[an independent-particle absorption spectrum (r2SCAN, shifted to HSE06's gap)] Al₇Ge₈SbO₂₈ (P1, triclinic), gap: HSE06, wavelength: 589, thickness: 500: calculated optical absorption edge minus bandgap = 0.23 eV, refractive index at a wavelength of 589 nm = 1.77, double refraction for 589 nm light = 0.045
[an independent-particle absorption spectrum (r2SCAN+rVV10, shifted to G0W0's gap)] Re₃Se₄Cl (P-1, triclinic), gap: G0W0, wavelength: 589, thickness: 500: calculated optical absorption edge minus bandgap = 0.19 eV, refractive index at a wavelength of 589 nm = 4.03, double refraction for 589 nm light = 0.754
[an independent-particle absorption spectrum (r2SCAN+rVV10, shifted to G0W0's gap)] Re₃Se₄Br (P2₁/c, monoclinic), gap: G0W0, wavelength: 589, thickness: 500: calculated optical absorption edge minus bandgap = 0.11 eV, refractive index at a wavelength of 589 nm = 3.41, double refraction for 589 nm light = 0.284
[an independent-particle absorption spectrum (r2SCAN, shifted to HSE06's gap)] CaFe2O4-type SrIn₂O₄, gap: HSE06, wavelength: 589, thickness: 500: calculated optical absorption edge minus bandgap = 0.31 eV, refractive index at a wavelength of 589 nm = 2.02, double refraction for 589 nm light = 0.032
[an independent-particle absorption spectrum (r2SCAN, shifted to HSE06's gap)] barium scandium oxide (Ba₃Sc₄O₉) (R-3, rhombohedral), gap: HSE06, wavelength: 589, thickness: 500: calculated optical absorption edge minus bandgap = 0.31 eV, refractive index at a wavelength of 589 nm = 2.04, double refraction for 589 nm light = 0.062
[an independent-particle absorption spectrum (r2SCAN, shifted to HSE06's gap)] Mg₃SeS₂ (Cmc2₁, orthorhombic), gap: HSE06, wavelength: 589, thickness: 500: calculated optical absorption edge minus bandgap = 0.09 eV, refractive index at a wavelength of 589 nm = 2.07, double refraction for 589 nm light = 0.021
[an independent-particle absorption spectrum (r2SCAN, shifted to HSE06's gap)] strontium gallium nitride (Sr₃Ga₂N₄) (Pnna, orthorhombic), gap: HSE06, wavelength: 589, thickness: 500: calculated optical absorption edge minus bandgap = 0.12 eV, refractive index at a wavelength of 589 nm = 2.41, double refraction for 589 nm light = 0.081
[an independent-particle absorption spectrum (r2SCAN, shifted to HSE06's gap)] strontium aluminum oxide (Sr₃Al₂O₆) (I4/mmm, tetragonal), gap: HSE06, wavelength: 589, thickness: 500: calculated optical absorption edge minus bandgap = 0.98 eV, refractive index at a wavelength of 589 nm = 1.82, double refraction for 589 nm light = 0.026 [measured: Sr3Al2O6 (phase not stated): refractive index = 1.728 (at 589 nm)]
[an independent-particle absorption spectrum (r2SCAN+U, shifted to HSE06's gap)] YCr(BO3)2 (R-3), gap: HSE06, wavelength: 589, thickness: 500: calculated optical absorption edge minus bandgap = 0.30 eV, refractive index at a wavelength of 589 nm = 1.86, double refraction for 589 nm light = 0.081
[an independent-particle absorption spectrum (r2SCAN, shifted to G0W0's gap)] BaSi₄O₉ (P-6c2, hexagonal), gap: G0W0, wavelength: 193, thickness: 500: calculated optical absorption edge minus bandgap = 1.42 eV, refractive index at a wavelength of 193 nm = 1.69, double refraction for 193 nm light = 0.016
[r2SCAN meta-GGA] lithium thallium niobium oxide (Li₃TlNb₈O₂₂) (P1, triclinic), gap: own, wavelength: 589, thickness: 500: calculated optical absorption edge minus bandgap = 0.14 eV, calculated Kane parameter Ep for the transition across the lowest direct bandgap = 0.08 eV, refractive index at a wavelength of 589 nm = 2.39, double refraction for 589 nm light = 0.105
[an independent-particle absorption spectrum (r2SCAN, shifted to HSE06's gap)] strontium zinc oxide (SrZnO₂) (Pnma, orthorhombic), gap: HSE06, wavelength: 589, thickness: 500: calculated optical absorption edge minus bandgap = 0.05 eV, refractive index at a wavelength of 589 nm = 1.94, double refraction for 589 nm light = 0.043
[an independent-particle absorption spectrum (r2SCAN, shifted to HSE06's gap)] calcite-type AlBO₃, gap: HSE06, wavelength: 193, thickness: 500: calculated optical absorption edge minus bandgap = 0.59 eV, refractive index at a wavelength of 193 nm = 1.85, double refraction for 193 nm light = 0.091
[an independent-particle absorption spectrum (r2SCAN, shifted to HSE06's gap)] magnesium niobium oxide (MgNb₂O₆) (Pbcn, orthorhombic), gap: HSE06, wavelength: 589, thickness: 500: calculated optical absorption edge minus bandgap = 0.06 eV, refractive index at a wavelength of 589 nm = 2.18, double refraction for 589 nm light = 0.111
[an independent-particle absorption spectrum (r2SCAN, shifted to HSE06's gap)] gallium aluminum sulfide (GaAlS₃) (Cc, monoclinic), gap: HSE06, wavelength: 589, thickness: 500: calculated optical absorption edge minus bandgap = 0.11 eV, refractive index at a wavelength of 589 nm = 2.32, double refraction for 589 nm light = 0.026
[an independent-particle absorption spectrum (r2SCAN, shifted to HSE06's gap)] witherite (BaCO₃), gap: HSE06, wavelength: 589, thickness: 500: calculated optical absorption edge minus bandgap = 0.95 eV, refractive index at a wavelength of 589 nm = 1.66, double refraction for 589 nm light = 0.153 [measured: refractive index = 1.62 (aragonite type, average over the principal directions), size of the birefringence = 0.148 (witherite, single crystal, at 589 nm)]
[an independent-particle absorption spectrum (r2SCAN, shifted to G0W0's gap)] wolframite InTaO₄ (P2/c, monoclinic), gap: G0W0, wavelength: 589, thickness: 500: calculated optical absorption edge minus bandgap = 0.24 eV, refractive index at a wavelength of 589 nm = 2.06, double refraction for 589 nm light = 0.065
[an independent-particle absorption spectrum (r2SCAN+U, shifted to HSE06's gap)] double perovskite La₂MgTiO₆, gap: HSE06, wavelength: 589, thickness: 500: calculated optical absorption edge minus bandgap = 0.15 eV, refractive index at a wavelength of 589 nm = 2.16, double refraction for 589 nm light = 0.028
[an independent-particle absorption spectrum (r2SCAN, shifted to HSE06's gap)] copper indium gallium oxide (Cu₈InGa₇O₁₆) (P1, triclinic), gap: HSE06, wavelength: 589, thickness: 500: calculated optical absorption edge minus bandgap = 0.02 eV, refractive index at a wavelength of 589 nm = 1.98, double refraction for 589 nm light = 0.727
[an independent-particle absorption spectrum (r2SCAN, shifted to HSE06's gap)] copper cadmium oxide (Cu₂CdO₄) (I4₁/a, tetragonal), gap: HSE06, wavelength: 589, thickness: 500: calculated optical absorption edge minus bandgap = 0.32 eV, refractive index at a wavelength of 589 nm = 3.48, double refraction for 589 nm light = 0.908
[an independent-particle absorption spectrum (r2SCAN+U, shifted to HSE06's gap)] yttrium vanadium oxide (Y₃VO₆) (Cmc2₁, orthorhombic), gap: HSE06, wavelength: 589, thickness: 500: calculated optical absorption edge minus bandgap = 0.04 eV, refractive index at a wavelength of 589 nm = 2.01, double refraction for 589 nm light = 0.060
[an independent-particle absorption spectrum (r2SCAN, shifted to HSE06's gap)] CuAu-ordered Ga₂AsP, gap: HSE06, wavelength: 589, thickness: 500: calculated optical absorption edge minus bandgap = 0.14 eV, refractive index at a wavelength of 589 nm = 3.54, double refraction for 589 nm light = 0.014
[an independent-particle absorption spectrum (r2SCAN, shifted to HSE06's gap)] manganese gallium sulfide (MnGa₂S₄) (I-4, tetragonal), gap: HSE06, wavelength: 589, thickness: 500: calculated optical absorption edge minus bandgap = 0.04 eV, refractive index at a wavelength of 589 nm = 2.38, double refraction for 589 nm light = 0.022
[r2SCAN+U] BiZn₂FeTi₂(PO₄)₆ (R3, rhombohedral), gap: own, wavelength: 589, thickness: 500: calculated optical absorption edge minus bandgap = 0.07 eV, calculated Kane parameter Ep for the transition across the lowest direct bandgap = 0.04 eV, refractive index at a wavelength of 589 nm = 2.05, double refraction for 589 nm light = 0.035